Simulation summary

According to r²SCAN, a Zn atom (bonded to 4 O; 3.32 Å from the defect) at an O vacancy holding two H (charge +2; as one H on metal and a hydroxyl; the missing O was bonded to 2 In and 1 Zn; nearest metals In at 2.0 Å, In at 2.3 Å, Zn at 2.7 Å, Ga at 3.4 Å and Ga at 3.6 Å) in amorphous form of InGaZnO4 (remark: not checked against measurements; a learned potential made the glass; the structure isn't a minimum in HSE06; without the cell's charged background, about 0.2 eV higher per unit of positive charge; with the core hole its sign may differ) has a ΔE_B(Zn 1s, initial state) with respect to the pristine-film Zn average of 0.40 eV and a Zn 1s BE shift (initial state only, same atom, defective minus pristine) of 0.08 eV.